Computed values

Compound; Space group; Method; Remark; Result; lab value
AmO; P6_3mc; DFT (r2SCAN); -; "maximum local magnetic moment 5.81 μ_B; saturation magnetization 2.03 T; magnitude of the spin polarisation P at the Fermi energy 76 %; E(lowest non-FM order) − E(FM) 38 meV per magnetic atom"; -
Ni23B6; Fm-3m; DFT (r2SCAN); -; "maximum local magnetic moment 1.05 μ_B; saturation magnetization 0.00 T; magnitude of the spin polarisation P at the Fermi energy 0.0 %; E(lowest non-FM order) − E(FM) -18 meV per magnetic atom"; -
Al2Pd3Th; P6/mmm; DFT (r2SCAN); -; "maximum local magnetic moment 0.14 μ_B; saturation magnetization 0.05 T; magnitude of the spin polarisation P at the Fermi energy 7 %; E(lowest non-FM order) − E(FM) 26 meV per magnetic atom"; -
BeNi3; Pm-3m; DFT-PBE; -; "maximum local magnetic moment 0.44 μ_B; saturation magnetization 0.35 T; magnitude of the spin polarisation P at the Fermi energy 36 %; E(lowest non-FM order) − E(FM) 14 meV per magnetic atom"; -
Eu3O4Br; P4/mmm; DFT (r2SCAN); the magnetic order is undecided; "maximum local magnetic moment 6.02 μ_B; saturation magnetization 1.46 T"; -
Ti3Pt; Pm-3n; r2SCAN+rVV10; the magnetic order is undecided; "maximum local magnetic moment 0.41 μ_B; saturation magnetization 0.09 T; magnitude of the spin polarisation P at the Fermi energy 3 %; E(lowest non-FM order) − E(FM) -9 meV per magnetic atom"; -
UThSe2; P4/mmm; DFT (r2SCAN); -; "maximum local magnetic moment 2.64 μ_B; saturation magnetization 0.00 T; magnitude of the spin polarisation P at the Fermi energy 0.0 %; E(lowest non-FM order) − E(FM) -29 meV per magnetic atom"; -
PtNiF6; R-3; DFT (r2SCAN); -; "maximum local magnetic moment 1.70 μ_B; saturation magnetization 0.25 T; E(lowest non-FM order) − E(FM) 2 meV per magnetic atom"; saturation moment per atom 0.136 μB (LiSbF6 type, 4.2 K, magnetization vs 1/H)
Ir2EuB2; I4/mmm; DFT-PBE; -; "maximum local magnetic moment 6.68 μ_B; saturation magnetization 1.03 T; magnitude of the spin polarisation P at the Fermi energy 58 %; E(lowest non-FM order) − E(FM) 3 meV per magnetic atom"; -
AlVB; Cmcm; DFT (r2SCAN); the magnetic order is undecided; "maximum local magnetic moment 0.20 μ_B; saturation magnetization 0.08 T; magnitude of the spin polarisation P at the Fermi energy 30 %; E(lowest non-FM order) − E(FM) 0.0 meV per magnetic atom"; -
B20 FeSi; -; DFT (r2SCAN); the magnetic order is undecided; "maximum local magnetic moment 1.20 μ_B; saturation magnetization 0.56 T; magnitude of the spin polarisation P at the Fermi energy 82 %"; FeSi (phase not stated): saturation moment per atom 0.1 μB (5 K, disordered alloy, per Fe atom, magnetisation measurements)
LaRh3B; Pm-3m; DFT (r2SCAN); the magnetic order is undecided; "maximum local magnetic moment 0.20 μ_B; saturation magnetization 0.08 T; magnitude of the spin polarisation P at the Fermi energy 30 %; E(lowest non-FM order) − E(FM) 2 meV per magnetic atom"; -
SnAu2U; I4/mmm; DFT (r2SCAN); -; "maximum local magnetic moment 2.48 μ_B; saturation magnetization 0.00 T; magnitude of the spin polarisation P at the Fermi energy 0.0 %; E(lowest non-FM order) − E(FM) -42 meV per magnetic atom"; -
Ba2MnFeO6; Amm2; r2SCAN+U; -; "maximum local magnetic moment 3.27 μ_B; saturation magnetization 0.00 T; E(lowest non-FM order) − E(FM) -8 meV per magnetic atom"; -
Ru3Ta6La; P4/mmm; DFT (r2SCAN); the magnetic order is undecided; "maximum local magnetic moment 0.15 μ_B; saturation magnetization 0.05 T; magnitude of the spin polarisation P at the Fermi energy 10 %; E(lowest non-FM order) − E(FM) 3 meV per magnetic atom"; -
Ni9Ca2Sr; R-3m; DFT (r2SCAN); -; "maximum local magnetic moment 0.51 μ_B; saturation magnetization 0.21 T; magnitude of the spin polarisation P at the Fermi energy 56 %; E(lowest non-FM order) − E(FM) 15 meV per magnetic atom"; -